Computed values

DFT-PBEsol gives PbHg<sub>2</sub>MgTeS<sub>3</sub> (P1) a shear modulus (Hill average) of 10.87 GPa, a Young's modulus (Hill average) of 29.00 GPa, a highest zone-centre vibration of the computed cell of 353.9 cm⁻¹, a Poisson's ratio (Hill average) of 0.334, a longitudinal speed of sound in a polycrystal of 2.597 km/s and a transverse speed of sound in a polycrystal of 1.297 km/s.
PET-MAD-S 1.6 (machine-learned potential) gives Zn<sub>2</sub>InAl<sub>2</sub> (I4/mmm) a shear modulus (Hill average) of 17.50 GPa, a Young's modulus (Hill average) of 48.07 GPa, an elastic constant C11 of 84.07 GPa, an elastic constant C12 of 62.76 GPa, an elastic constant C13 of 39.40 GPa and an elastic constant C33 of 118.8 GPa.
SevenNet-0 (machine-learned potential) predicts that SrCa3S4 (R-3m) has a shear modulus (Hill average) of 30.10 GPa, a Young's modulus (Hill average) of 76.56 GPa, an elastic constant C11 of 93.77 GPa, an elastic constant C12 of 34.55 GPa, an elastic constant C13 of 38.78 GPa and an elastic constant C33 of 91.32 GPa.
PET-OMAD-S+D3(BJ) (machine-learned potential) predicts that LiTiRhSn (F-43m) has a shear modulus (Hill average) of 62.24 GPa, a Young's modulus (Hill average) of 163.4 GPa, an elastic constant C11 of 194.2 GPa, an elastic constant C12 of 121.2 GPa, an elastic constant C44 of 88.97 GPa and a Poisson's ratio (Hill average) of 0.313.
PBEsol+D3 gives RbInO<sub>2</sub> (R-3m) a shear modulus (Hill average) of 50.92 GPa, a Young's modulus (Hill average) of 129.9 GPa, an elastic constant C11 of 176.7 GPa, an elastic constant C12 of 68.71 GPa and an elastic constant C13 of 50.34 GPa.
PET-OMat-S (machine-learned potential) predicts that Ba<sub>2</sub>AlTe<sub>4</sub> (P2<sub>1</sub>/m) has a shear modulus (Hill average) of 12.54 GPa, a Young's modulus (Hill average) of 32.03 GPa, a Poisson's ratio (Hill average) of 0.278, a longitudinal speed of sound in a polycrystal of 2.833 km/s, a transverse speed of sound in a polycrystal of 1.572 km/s and an elastic Debye temperature of 155.1 K.
PET-MAD-S 1.6 (machine-learned potential) gives Zr<sub>5</sub>W (C2/m) a shear modulus (Hill average) of 30.14 GPa, a Young's modulus (Hill average) of 80.78 GPa, a Poisson's ratio (Hill average) of 0.340, a longitudinal speed of sound in a polycrystal of 3.941 km/s, a transverse speed of sound in a polycrystal of 1.939 km/s and an elastic Debye temperature of 231.0 K.
DFT-PBEsol predicts that CdHg<sub>3</sub>ZnSe<sub>5</sub> (R3m) has a shear modulus (Hill average) of 15.87 GPa, a Young's modulus (Hill average) of 43.31 GPa, an elastic constant C11 of 77.27 GPa, an elastic constant C12 of 41.28 GPa, an elastic constant C13 of 38.39 GPa and an elastic constant C33 of 88.77 GPa.